{"compound": "NaAg16Cu7P8S32", "space_group": "I-4", "method": "r²SCANh", "calculated energy gap [eV]": 2.23}